Calculated properties

When RhMnTe (F-43m, no. 216) is calculated with r2SCAN+rVV10, the mass density is 8.31 g/cm^3, the E_hull (compound itself excluded from the hull) is 24 meV per atom, the cohesive energy per atom is 4.37 eV atom⁻¹ and the electronic density of states at the Fermi level N(EF) is 0.42 per eV per atom.
When RuIrVO6 (P42nm) is calculated with r2SCAN, the mass density is 7.85 g/cm^3, the cohesive energy per atom is 5.48 eV atom⁻¹ and the electronic density of states at the Fermi level N(EF) is 0.206 per eV per atom.
We ran r2SCAN+rVV10 on PdS2Cl6 (C2/m) and found that its mass density is 2.74 g/cm^3, its E_hull (compound itself excluded from the hull) is 69 meV per atom and its cohesive energy per atom is 2.43 eV atom⁻¹.
When cubic perovskite MgKBr3 is calculated with r2SCAN+rVV10, the mass density is 3.45 g/cm^3, the E_hull (compound itself excluded from the hull) is 60 meV per atom and the cohesive energy per atom is 3.22 eV atom⁻¹.
We ran r2SCAN on NbF5 (C2/c) and found that its mass density is 3.69 g/cm^3, its E_hull (compound itself excluded from the hull) is -638 meV per atom and its cohesive energy per atom is 5.14 eV atom⁻¹. As measured, NbF5 (monoclinic, C2/m) has a density of 3.54 g/cm³ (single crystal).
When WAg2Se4 (I-42m, no. 121) is calculated with r2SCAN+rVV10, the mass density is 6.38 g/cm^3, the E_hull (compound itself excluded from the hull) is 94 meV per atom and the cohesive energy per atom is 3.88 eV atom⁻¹.
When ScFrS2 (C2/c, no. 15) is calculated with r2SCAN, the mass density is 3.72 g/cm^3 and the E_hull (compound itself excluded from the hull) is 90 meV per atom.
We ran PBE+U on VMnNaO4 (Cc, no. 9) and found that its mass density is 3.40 g/cm^3.